Crystal & Functional & Remark & Result \\
\hline
one Al adatom on strained Cu(110) (ε$_{xx}$ = ε$_{yy}$ = +1.5%) & transition-state theory on PBEsol with r2SCAN+rVV10's prefactor & not checked against measurements & rate per path of hopping in the easiest direction (25 °C) 1.2e+09 s⁻¹; rate per path of hopping in the easiest direction (100 °C) 6.1e+09 s⁻¹; rate per path of hopping in the easiest direction (250 °C) 3.7e+10 s⁻¹; rate per path of hopping in the easiest direction (400 °C) 1e+11 s⁻¹ \\
a single S adatom on Zr(0001) & transition-state theory on RPBE & the same calculation in r2SCAN+rVV10 missed its lab check on barriers; the program warned about an electronic state; the slab's magnetism may be an artefact; the prefactor is assumed, and may be tenfold off & rate per path of hopping in the easiest direction (25 °C) 8.3e+09 s⁻¹; rate per path of hopping in the easiest direction (100 °C) 3.9e+10 s⁻¹; rate per path of hopping in the easiest direction (250 °C) 2.5e+11 s⁻¹ \\
a single Ir adatom on Al(111) under 1.5% of biaxial compression & transition-state theory on PBEsol & not checked against measurements; the prefactor is assumed, and may be tenfold off & rate per path of hopping in the easiest direction (25 °C) 4e+08 s⁻¹; rate per path of hopping in the easiest direction (100 °C) 3.5e+09 s⁻¹; rate per path of hopping in the easiest direction (250 °C) 4.4e+10 s⁻¹; rate per path of hopping in the easiest direction (400 °C) 2e+11 s⁻¹ \\
Pd/β-Mo$_2$N(001) (single adatom, clean surface) & transition-state theory on RPBE with rev-vdW-DF2's prefactor & the same calculation in r2SCAN+rVV10 missed its lab check on barriers & rate per path of hopping in the easiest direction (25 °C) 4e-09 s⁻¹; rate per path of hopping in the easiest direction (100 °C) 6.3e-05 s⁻¹; rate per path of hopping in the easiest direction (250 °C) 3.8 s⁻¹; rate per path of hopping in the easiest direction (400 °C) 1700 s⁻¹ \\
a single Si adatom on Mo(211) & transition-state theory on PBEsol with r2SCAN+rVV10's prefactor & the same calculation in r2SCAN+rVV10 missed its lab check on barriers & rate per path of hopping in the easiest direction (25 °C) 950 s⁻¹; rate per path of hopping in the easiest direction (100 °C) 84000 s⁻¹; rate per path of hopping in the easiest direction (250 °C) 1.4e+07 s⁻¹; rate per path of hopping in the easiest direction (400 °C) 2.4e+08 s⁻¹ \\
one Re atom adsorbed on the Ta-terminated side of a clean θ-TaN(0001) slab & transition-state theory on RPBE with rev-vdW-DF2's prefactor & the same calculation in r2SCAN+rVV10 missed its lab check on barriers & rate per path of hopping in the easiest direction (25 °C) 2.2e+06 s⁻¹; rate per path of hopping in the easiest direction (100 °C) 3.5e+07 s⁻¹; rate per path of hopping in the easiest direction (250 °C) 8.1e+08 s⁻¹; rate per path of hopping in the easiest direction (400 °C) 4.6e+09 s⁻¹ \\
a single Hf adatom on monolayer MoTe2 & transition-state theory on PBEsol with r2SCAN+rVV10's prefactor & the same calculation in r2SCAN+rVV10 missed its lab check on barriers; a closer site of lower spin may have been missed; the adatom is metastable, as it's lower once it enters or rearranges the surface & rate per path of hopping in the easiest direction (25 °C) 12 s⁻¹; rate per path of hopping in the easiest direction (100 °C) 2400 s⁻¹; rate per path of hopping in the easiest direction (250 °C) 980000 s⁻¹; rate per path of hopping in the easiest direction (400 °C) 2.8e+07 s⁻¹ \\
one Mo adatom on strained Au(111) (ε$_{xx}$ = ε$_{yy}$ = +3%) & transition-state theory on PBEsol with r2SCAN+rVV10's prefactor & not checked against measurements; the adatom is only metastable, as it can enter the surface; the adatom is metastable, as it's lower once it enters or rearranges the surface; functionals disagree on its spin; only a scale, as the barrier is under 3 kT & rate per path of hopping in the easiest direction (250 °C) 1.8e+11 s⁻¹; rate per path of hopping in the easiest direction (400 °C) 3.2e+11 s⁻¹ \\
single tungsten adatom on the (111) surface of platinum with quarter-monolayer carbon coverage & transition-state theory on PBEsol with r2SCAN+rVV10's prefactor & not checked against measurements; the added element's arrangement is assumed & rate per path of hopping in the easiest direction (25 °C) 7.5e-15 s⁻¹; rate per path of hopping in the easiest direction (100 °C) 1.9e-09 s⁻¹; rate per path of hopping in the easiest direction (250 °C) 0.0028 s⁻¹; rate per path of hopping in the easiest direction (400 °C) 7.4 s⁻¹ \\
individual Al atom on the (100) surface of Ag & transition-state theory on RPBE with r2SCAN+rVV10's prefactor & the same calculation in r2SCAN+rVV10 missed its lab check on barriers & rate per path of hopping in the easiest direction (25 °C) 7100 s⁻¹; rate per path of hopping in the easiest direction (100 °C) 440000 s⁻¹; rate per path of hopping in the easiest direction (250 °C) 5e+07 s⁻¹; rate per path of hopping in the easiest direction (400 °C) 6.8e+08 s⁻¹ \\
individual Na atom on the (110) surface of Rh & transition-state theory on RPBE with PBEsol's prefactor & the same calculation in r2SCAN+rVV10 missed its lab check on barriers & rate per path of hopping in the easiest direction (25 °C) 3.7e+10 s⁻¹; rate per path of hopping in the easiest direction (100 °C) 8.1e+10 s⁻¹ \\
isolated Ta adatom on graphene under 3% biaxial tensile strain & transition-state theory on PBEsol with r2SCAN+rVV10's prefactor & the same calculation in r2SCAN+rVV10 missed its lab check on barriers; a closer site of lower spin may have been missed; assumes that the spin changes freely along the path & rate per path of hopping in the easiest direction (25 °C) 0.0022 s⁻¹; rate per path of hopping in the easiest direction (100 °C) 2.5 s⁻¹; rate per path of hopping in the easiest direction (250 °C) 7500 s⁻¹; rate per path of hopping in the easiest direction (400 °C) 640000 s⁻¹ \\
single Ag adatom on clean InAs(110) & transition-state theory on PBEsol with r2SCAN+rVV10's prefactor & the same calculation in r2SCAN+rVV10 missed its lab check on barriers; only a scale, as the barrier is under 3 kT & rate per path of hopping in the easiest direction (250 °C) 8.5e+10 s⁻¹; rate per path of hopping in the easiest direction (400 °C) 1.6e+11 s⁻¹ \\
single Pb adatom on clean GaN(10-10) & transition-state theory on r2SCAN+rVV10 & this method missed its lab check on barriers; assumes that the spin changes freely along the path; the prefactor is assumed, and may be tenfold off & rate per path of hopping in the easiest direction (25 °C) 630000 s⁻¹; rate per path of hopping in the easiest direction (100 °C) 1.3e+07 s⁻¹; rate per path of hopping in the easiest direction (250 °C) 4e+08 s⁻¹; rate per path of hopping in the easiest direction (400 °C) 2.7e+09 s⁻¹ \\
lone Au adatom on 3% biaxially compressed Ta(110) & transition-state theory on PBEsol with r2SCAN+rVV10's prefactor & not checked against measurements & rate per path of hopping in the easiest direction (25 °C) 120000 s⁻¹; rate per path of hopping in the easiest direction (100 °C) 2.8e+06 s⁻¹; rate per path of hopping in the easiest direction (250 °C) 1.1e+08 s⁻¹; rate per path of hopping in the easiest direction (400 °C) 8e+08 s⁻¹ \\